[SevenNet-l3i5 (machine-learned potential)] Hf2WTiO8 [Immm]: volume = 12.2 Å³ per atom
[r2SCAN] Al3NiSr3Ge2 [#189], Sn replacing Al, x_Sn = 16.7%: density of states within about 0.4 eV of the Fermi level = 0.350 states/eV per atom
[HSE06] Al2GaC (10-10) surface [#194], 13.2 Å thin film: work function = 3.90 eV
[rev-vdW-DF2] Bi2Sb2STe5 [Cm], As substituting for Te (site 5 of 5), 1 in 15 (remark: doubtful): substitution energy = 0.72 eV
[PBEsol] Ni3Pt4 [#146], neutral Pt vacancy (site 1 of 2), 28-atom supercell: density of states within about 0.4 eV of the Fermi level = 1.482 states/eV per atom, spin polarisation near the Fermi level = -35.77 %, net spin moment of the cell = 12.86 μB, largest spin moment on one atom = 0.792 μB
[r²SCAN+SOC] AgCaSr (0 0 1) surface [#12], 21.7 Å thin film: work function = 2.75 eV
[r²SCAN+rVV10] CuBiO2 [Immm], P substituting for O, 1 in 16: net spin moment of the cell = 1 μB, largest spin moment on one atom = 0.207 μB
[PBEsol] MnMoNb6 [#65]: volume = 16.3 Å³ per atom
[r²SCAN+SOC] Ge3Si8C [Cm], neutral Ge vacancy (next to 1 C), 36-atom cell: density of states within about 0.4 eV of the Fermi level = 0.153 states/eV per atom
[r²SCAN+rVV10] Au6Ag5Cu [Immm], (001) surface, 18.2 Å film: work function = 4.74 eV
[optB86b-vdW] Al2Zn2Pd3 (0001) surface [#166], 6.8 Å thin film: density of states within about 0.2 eV of the Fermi level = 0.487 states/eV per atom
[HSE06] InAg2Sr2, slab cut parallel to the (101) plane, slab thickness of about 9 Å, surface indexed in the ordered cell: density of states within about 0.2 eV of the Fermi level = 0.518 states/eV per atom
[HSE06] AuCu3-type Ir3U (1 1 1) surface, 11.6 Å thin film: density of states within about 0.2 eV of the Fermi level = 0.500 states/eV per atom
[r2SCAN] BaGeTe3 [#2] (remark: doubtful: it relaxed to a cell whose proportions differ from the given one's by over 8%): hole mass (harmonic mean over directions) = 0.346 m_e
[HSE06] InCu2LaO4 (11-20) surface [#164], 5.4 Å thin film: mean distance to the nearest neighbour = 1.905 Å, distance between the film's outermost nuclei = 3.734 Å, shortest distance between two atoms = 1.792 Å
[HSEsol] Sc8Si3Te4Se [#166]: density of states within about 0.4 eV of the Fermi level = 0.257 states/eV per atom
[HSEsol] TlF3 [Pnma]: calculated smallest direct gap = 3.140 eV
[HSE06] Ru5Ir4 [#139]: calculated band gap = 0.00 eV
[r²SCAN+rVV10] Al12V (0 0 1) surface [#204], 3.8 Å thin film: surface energy = 1.32 J/m²
[r2SCAN] AlAu4Ti3 (1 0 0) surface [#139], 4.4 Å thin film (remark: doubtful: it includes the strain energy of another functional's geometry): surface energy = 1.41 J/m²
[r2SCAN] Zn4PdPt [#12]: formation energy = -0.44 eV per atom
[PET-OMat-S (machine-learned potential)] Rh7Sc4Ge6 [#229], Hf replacing Sc, 1 in every 8 substituted: substitution energy = 0.32 eV
[HSE06] TiHfSi2O8 [#71]: calculated smallest direct gap = 3.098 eV
[r2SCAN] Sn2Ir2Mg [#13], Sb replacing Sn (4-fold site), 1 in every 12 substituted: substitution energy = 0.16 eV